We ran PBEsol on r2SCAN+rVV10 geometries on an unsupported (011) nanosheet comprising 8 cationic layers of orthorhombic Pca21-ZrO2 (polar axis c, at +1.5% biaxial strain, bare, faces named by its polarization as cut) (remark: not checked against measurements; the film left that phase as it relaxed, and what it became depends on the search) and found that its surface excess energy per unit area, averaged over both sides and referenced to the equally strained crystal is 1.199 J/m², its energy above the unstrained bulk P21/c phase is 438.1 meV per cation and its vacuum level (VL) offset of the +P face with respect to the −P face is 0.01 eV. We ran r2SCAN + Boltzmann transport with a constant relaxation time on Heusler AlHfCu2 in Fm-3m (r2SCAN structure) (remark: this method missed its lab check on Hall coefficients for a constant mean free path) and found that its initial slope dρ_H/dB of the ordinary Hall resistivity at 295 K (negative if electron-like) is -2.22 ×10⁻¹⁰ m³/C. When an O atom (of a hydroxyl; neighbours Ga at 1.87 Å (which has 4 O), Zn at 2.00 Å (4 O); H at 0.989 Å; 0.99 Å from the defect) at interstitial H (charge +1; as a hydroxyl; nearest metals Ga at 2.3 Å, Zn at 2.4 Å, Zn at 2.5 Å, Ga at 2.6 Å and Zn at 3.2 Å) in amorphous InGaZnO4 generated with a cooling rate of 3 K/ps is calculated with r2SCAN with half a core hole (remark: such values missed their lab check; a learned potential made the glass), the O K-edge XAS onset shift vs. the same atom in the defect-free structure is 1.54 eV and the O K-edge absorption centroid shift relative to the same atom without the defect is 1.51 eV. When gaseous TaH5 (name: tantalum pentahydride) is calculated with ωB97M-V//ωB97X-D3(BJ) (remark: not checked against measurements), the vertical ionisation energy (VIE) is 11.06 eV, the adiabatic ionization potential with rearrangement of the cation is 8.52 eV, the vertical first electron affinity is 1.14 eV, the adiabatic EA is 1.40 eV and the VDE (anion) is 1.68 eV. We ran r2SCAN meta-GGA on an interstitial H atom in a stack of amorphous SiO2 between two Ru(0001) electrodes, with 1.1 excess O atoms per nm² (1.1 Å from the electrode's outer plane at interface 1, 10.5×10¹³ per cm²) (remark: one site in one model; only its sign was checked against measurements) and found that its change in n-type Schottky barrier height, ΔSBH_n (positive with rising EWF) is 0.01 eV. We ran DFT-LDA on tetragonal (P42/nmc) HfO2 with La on 12.5% of the cation sites, Ce on 6.25% of the cation sites and compensating vacancies on 3.12% of the O sites (stress-free, one quasi-random Hf26La4Ce2O62 cell) (remark: the same calculation in r2SCAN+rVV10 missed its lab check; the tetragonal cell is distorted, and is tetragonal only on average; the cell is held, and may deform if free) and found that its direction-averaged clamped-strain static permittivity is 29.7, its lowest principal clamped static permittivity ε^S is 27.2, its middle principal static relative permittivity at fixed strain is 29.3 and its largest principal low-frequency dielectric constant, clamped (fixed strain) is 32.5. When the reaction O-H* + HfCp2Me2 → O-Hf(C5H5)2Me* + CH4 (first ligand exchange) on silanol-terminated SiO2(101) in the α-cristobalite structure, αOH = 4.9 OH/nm² (single silanols only) (1.63 nm² cell) is calculated with r2SCAN+rVV10 (remark: this method missed its lab check on barriers), the activation energy from the adsorbed state is 0.34 eV, the ETS relative to separated reactants is -0.40 eV, the ΔE‡_rev (adsorbed products) is 2.35 eV and the effective energy barrier including the desorption step (largest climb from any state to any later state) is 0.34 eV. When the etch step (*Si)3SiBr + HF(g) → (*Si)3SiF + HBr(g) (HF replacing Br) on slab of Si(111) whose top-layer atoms are each capped with one Br (1.15 nm² cell) is calculated with HSE06-D3(BJ)//r2SCAN+rVV10 (remark: r2SCAN+rVV10 missed its lab check on barriers; a higher saddle may lie on the way), the activation energy from the adsorbed state is 1.89 eV, the TS energy relative to isolated reactants is 1.72 eV and the ΔE‡_rev (adsorbed products → TS) is 1.96 eV. We ran RPA on r2SCAN's orbitals on an interstitial Cu atom in a-SiO2 with an OH:Si ratio of 1:6 (charge +1, mean over cells) (remark: not checked against measurements; the glass is a bond-switching model; from 1 of 3 cells) and found that its r2SCAN-referenced change in the barrier to diffuse 10 Å away from the lowest site is -0.04 eV. When the reaction MoO2Cl2 → MoO2Cl* + Cl* at a full inhibitor layer of (dimethylamino)trimethylsilane (bound by SiMe3(NMe2) → SiC5H14N* + ½ H2; 1.9 per nm²) on bare Ru(0001) surface (1.57 nm² cell) is calculated with r2SCAN+rVV10 (remark: not checked against measurements; a lower path may exist; the inhibitors move aside, over an unknown barrier; the top may be a constrained point on the way into the layer), the ETS relative to the separated reactants is -0.75 eV. We ran r2SCAN meta-GGA on Au interstitial migration in 4H-SiC in P6_3mc (path: the lowest for long-range travel within one plane, charge +1) (remark: not checked against measurements) and found that its migration barrier Em is 1.00 eV. We ran r2SCAN + transition-state theory on missing oxygen atom in amorphous In-Ga-Zn oxide with In, Ga and Zn in the atomic ratio 3:1:2 (168-atom sample no. 2) (remark: a learned potential made the glass; not checked against measurements) and found that its log₁₀ D_eff (cm² s⁻¹) at 100 °C, accounting for trapping in charge state 0, with the Fermi level at the conduction-band minimum is -22.6, its log₁₀ D_eff (cm² s⁻¹) at 200 °C, accounting for trapping in charge state 0, with the Fermi level at the conduction-band minimum is -18.3, its log₁₀ D_eff (cm² s⁻¹) at 300 °C, accounting for trapping in charge state 0, with the Fermi level at the conduction-band minimum is -15.4 and its log₁₀ D_eff (cm² s⁻¹) at 400 °C, accounting for trapping in charge state 0, with the Fermi level at the conduction-band minimum is -13.4. We ran r2SCAN ΔSCF on interstitial F in monoclinic HfO2 in P21/c (charge -1, atom: F with 3 Hf at 2.14 to 2.46 Å and 6 O at 2.25 to 2.58 Å, part of the defect) (remark: such values missed their lab check, which had only other elements) and found that its F 1s core-level binding energy shift relative to substitutional F on the O site in charge state +1 is -2.22 eV, its F 1s BE shift due to initial-state effects, relative to the F-on-O defect at q = +1 is -2.03 eV and its final-state contribution to the F 1s core-level shift relative to F on the O site in charge state +1 is -0.19 eV. We ran DFT-LDA on t-phase Hf0.5Zr0.5O2 (P42/nmc) with 12.5% Fe (cation-site basis) and 3.12% compensating O vacancies (O-site basis) (stress-free, one quasi-random Hf14Zr14Fe4O62 cell) (remark: the same calculation in r2SCAN+rVV10 missed its lab check; the tetragonal cell is distorted, and is tetragonal only on average) and found that its ΔE relative to the polar Pca2_1 phase is -34.1 meV per formula unit. We ran rev-vdW-DF2 on pseudomorphic vanadium on nickel (100) (remark: the same calculation in r2SCAN+rVV10 missed its lab check on wetting) and found that its layer 1 addition energy per atom, relative to the equilibrium bulk metal (negative: wets) is 0.09 eV, its ΔE per atom for adding monolayer 2 from unstrained bulk metal is -0.21 eV, its ΔE per atom for adding monolayer 3 from unstrained bulk metal is 0.17 eV, its excess surface energy of the monolayer-covered substrate over the bare substrate, bulk-metal reference is 0.24 J/m² and its E_buried − E_overlayer per film atom, for the first monolayer under the top substrate layer is -0.63 eV. We ran GGA-PBEsol on Al/V co-doped tetragonal ZrO2 (P42/nmc) with 9.38% Al and 9.38% V on the cation sites (stress-free, one quasi-random Zr26Al3V3O64 cell) (remark: not checked against measurements; the tetragonal cell is distorted, and is tetragonal only on average; the cell is held, and may deform if free) and found that its average ion-clamped dielectric constant ε∞ is 5.62.